Simulation summary

HfF4(100) carrying one additional HfF4 formula unit, reaction HfCl2* + F* + SiCl4(g) → HfCl3* + SiFCl3(g) at the added Hf atom (originally bonded to 6 F), 1.52 nm² cell | rev-vdW-DF2//r2SCAN+rVV10 (remark: not checked against measurements) | reaction energy of the ligand uptake step -0.33 eV
(110) ZnF2 surface, reaction Zn* + F* + SiI4(g) → ZnI* + SiFI3(g) at a top Zn atom (originally bonded to 5 F), 1.65 nm² cell | r2SCAN+rVV10 (remark: not checked against measurements) | reaction energy of the ligand uptake step -1.04 eV
fluorinated monoclinic ZrO2(-111), with 18.0 F per nm², reaction Zr(HCOO)* + F* + HCOOH(g) → Zr(HCOO)2* + HF(g) at a top Zr atom (originally bonded to already come out onto the surface, 6.4 Å from its site, and has 6 F), in a rebuilt form of the surface, 1.33 nm² cell | rev-vdW-DF2//r2SCAN+rVV10 (remark: not checked against measurements; includes a rearrangement of the surface; the surface has many rebuilt forms, and lower ones may exist; the surface is metastable, as it has a lower form) | reaction energy of the ligand uptake step -0.26 eV
fluorinated α-Al2O3(0001) with 10.2 F/nm², reaction Al(NMe2)* + F* + HNMe2(g) → Al(NMe2)2* + HF(g) at a top Al atom (originally bonded to 3 F and 3 O), in a rebuilt form of the surface, 1.37 nm² cell | HSE06-D3(BJ)//r2SCAN+rVV10 (remark: not checked against measurements; the starting site has a lower form; the surface has many rebuilt forms, and lower ones may exist) | reaction energy of the ligand uptake step 0.40 eV
In2O3 (bixbyite), (111) surface, no adsorbates, reaction InCl3* + pyridine(g) → InCl3(py)* (py = pyridine) at a top In atom (originally bonded to 5 O), 1.78 nm² cell | ωB97M-V//r2SCAN+rVV10 (remark: not checked against measurements; a state may be metastable; the last uptake includes an O atom's return to its site) | reaction energy of the ligand uptake step -0.87 eV
fluorinated rutile SnO2 (110) facet with 9.3 × 10¹⁴ F atoms/cm², reaction Sn(hfac)2* + F* + Hhfac(g) → Sn(hfac)3* + HF(g) at a top Sn atom (originally bonded to 5 O and 1 F), 1.29 nm² cell | ωB97M-V//r2SCAN+rVV10 (remark: not checked against measurements; a state may be metastable; crowded by its periodic images; sensitive to the slab's thickness) | reaction energy of the ligand uptake step -0.06 eV
(0001) LaF3 surface, reaction La* + F* + CH3OH(g) → La(OCH3)* + HF(g) at a top La atom (originally bonded to 9 F), 1.33 nm² cell | r2SCAN+rVV10 (remark: not checked against measurements) | reaction energy of the ligand uptake step 0.56 eV
GaF3(01-12) carrying one additional GaF3 formula unit, reaction Ga* + F* + Hhfac(g) → Ga(hfac)* + HF(g) at the added Ga atom (originally bonded to 6 F), 2.01 nm² cell | r2SCAN+rVV10 (remark: not checked against measurements) | reaction energy of the ligand uptake step -0.55 eV
(10-14) MgCl2 surface, reaction Mg* + Cl* + Hacnac(g) → Mg(acnac)* + HCl(g) (acnac = 4-iminopent-2-en-2-olate) at a top Mg atom (originally bonded to 5 Cl), 1.56 nm² cell | r2SCAN+rVV10 (remark: not checked against measurements) | reaction energy of the ligand uptake step 0.09 eV
(10-14) NiCl2 surface, reaction Ni* + Cl* + Hdmae(g) → Ni(dmae)* + HCl(g) (dmae = 2-dimethylaminoethoxide) at a top Ni atom (originally bonded to 5 Cl), 1.44 nm² cell | HSE06-D3(BJ)//r2SCAN+rVV10 (remark: not checked against measurements) | reaction energy of the ligand uptake step -0.53 eV
α-AlF3(01-12) at its fivefold site, reaction Al* + F* + HCl(g) → AlCl* + HF(g) at a top Al atom (originally bonded to 5 F), 1.92 nm² cell | RPBE//r2SCAN+rVV10 (remark: not checked against measurements; a state may be metastable) | reaction energy of the ligand uptake step 1.16 eV
clean β-Ga2O3(010) surface, reaction Ga* + Hacnac(g) → Ga(acnac)* + H* (on O) (acnac = 4-iminopent-2-en-2-olate) at a top Ga atom (originally bonded to 3 O), 1.37 nm² cell | ωB97M-V//r2SCAN+rVV10 (remark: not checked against measurements; the surface is metastable, as it has a lower form) | reaction energy of the ligand uptake step -3.31 eV
amorphous HfOF2, reaction HfCl* + F* + SiCl4(g) → HfCl2* + SiFCl3(g) at a top Hf atom (originally bonded to 6 F), 1.39 nm² cell | HSE06-D3(BJ)//r2SCAN+rVV10 (remark: not checked against measurements; one site of one small amorphous model) | reaction energy of the ligand uptake step -0.41 eV
non-crystalline HfO2 with 6.7 F atoms per square nanometre, reaction Hf* + F* + Ga(NMe2)3(g) → Hf(NMe2)* + GaF(NMe2)2(g) at a top Hf atom (originally bonded to 5 F and 1 O), 1.19 nm² cell | rev-vdW-DF2//r2SCAN+rVV10 (remark: not checked against measurements; one patch of a glass that a learned potential made; the surface is metastable, as it has a lower form) | reaction energy of the ligand uptake step 0.06 eV
InF3(01-12), reaction In* + F* + HBr(g) → InBr* + HF(g) at a top In atom (originally bonded to 6 F), 1.17 nm² cell | HSE06-D3(BJ)//r2SCAN+rVV10 (remark: not checked against measurements) | reaction energy of the ligand uptake step -0.66 eV
Co(0001) with an adatom, reaction Co* + PF3(g) → Co(PF3)* at the added Co atom (originally bonded to 3 Co), 1.31 nm² cell | rev-vdW-DF2//r2SCAN+rVV10 (remark: not checked against measurements; a state may be metastable) | reaction energy of the ligand uptake step -1.03 eV
surface-fluorinated wurtzite ZnO(10-10), θ(F) = 11.9 nm⁻², reaction Zn* + F* + HI(g) → ZnI* + HF(g) at a top Zn atom (originally bonded to 4 F and 1 O), 1.34 nm² cell | rev-vdW-DF2//r2SCAN+rVV10 (remark: not checked against measurements; the surface is metastable, as it has a lower form) | reaction energy of the ligand uptake step -0.83 eV
SnF4(001), reaction Sn(py)* + pyridine(g) → Sn(py)2* (py = pyridine) at a top Sn atom (originally bonded to 6 F), 1.65 nm² cell | RPBE//r2SCAN+rVV10 (remark: not checked against measurements; a state may be metastable) | reaction energy of the ligand uptake step 0.48 eV
Ru(0001) + adatom, reaction Ru* + Hacac(g) → Ru(acac)* + 0.5 H2(g) at the added Ru atom (originally bonded to 3 Ru), 1.57 nm² cell | rev-vdW-DF2//r2SCAN+rVV10 (remark: not checked against measurements; its electronic state is in doubt) | reaction energy of the ligand uptake step -1.60 eV
β-ZrF4(-111) slab, reaction Zr* + F* + Al(CH3)3(g) → Zr(CH3)* + AlF(CH3)2(g) at a top Zr atom (originally bonded to 6 F), 1.80 nm² cell | ωB97M-V//r2SCAN+rVV10 (remark: not checked against measurements) | reaction energy of the ligand uptake step 0.33 eV
(100) HfF4 surface, reaction Hf* + TMEDA(g) → Hf(TMEDA)* (TMEDA = tetramethylethylenediamine) at a top Hf atom (originally bonded to 6 F), 1.52 nm² cell | RPBE//r2SCAN+rVV10 (remark: not checked against measurements) | reaction energy of the ligand uptake step 0.87 eV
clean h-La2O3(0001), reaction La(acac)* + Hacac(g) → La(acac)2* + H* (on O) at a top La atom (originally bonded to 6 O), 1.20 nm² cell | r2SCAN+rVV10 (remark: not checked against measurements; crowded by its periodic images) | reaction energy of the ligand uptake step -2.19 eV
(100) LiF surface, reaction Li* + F* + HI(g) → LiI* + HF(g) at a top Li atom (originally bonded to 5 F), 1.18 nm² cell | HSE06-D3(BJ)//r2SCAN+rVV10 (remark: not checked against measurements) | reaction energy of the ligand uptake step 0.12 eV
fluorinated anatase TiO2 (101) slab with 10.3 F atoms per square nanometre, reaction Ti(acac)3* + F* + Hacac(g) → Ti(acac)4* + HF(g) at a top Ti atom (originally bonded to 4 O and 2 F), 1.16 nm² cell | r2SCAN+rVV10 (remark: not checked against measurements; a state may be metastable; crowded by its periodic images) | reaction energy of the ligand uptake step 0.81 eV